wurtzite CoO(0001) with 5.7 bridging OH per nm² (a model of cobalt's native oxide), carrying the product of MoOF4 → MoOF3* + F*, reaction MoOF3* + H2 → MoHOF2* + HF, 1.40 nm² cell by r2SCAN+rVV10 (remark: the precursor's own reaction is doubtful; the saddle covers only part of the step) → transition-state Bader charge of the reacting Co atom 1.38 e, transition-state Bader charge of the reacting Mo atom 2.48 e, transition-state Bader charge of the reacting F atom -0.78 e
bare Co(0001), reaction Ru(EtCp)2 → C14H17Ru* + H* (by C-H scission; Ru(EtCp)2 = bis(ethylcyclopentadienyl)ruthenium) at a full inhibitor layer of trimethoxy(propyl)silane (bound by Si(nPr)(OMe)3 → SiC6H15O3* + ½ H2; 1.4 per nm²), 1.47 nm² cell by r2SCAN+rVV10 (remark: an unconfirmed saddle; the inhibitors move aside, over an unknown barrier) → transition-state Bader charge of the reacting Co atom 0.05 e, transition-state Bader charge of the reacting C atom -0.30 e, transition-state Bader charge of the reacting H atom -0.06 e
TiN(111), with a full layer of O in the places of the next N, and H on one O in three, carrying the product of O-H* + CoCp(CO)2 → O-Co(CO)2* + CpH, reaction Co(CO)2* + H2 → Co(CO)(H2)* + CO, 0.93 nm² cell by r2SCAN+rVV10 (remark: the precursor's own reaction is doubtful) → transition-state Bader charge of the reacting Co atom 0.83 e, transition-state Bader charge of the reacting C atom 1.13 e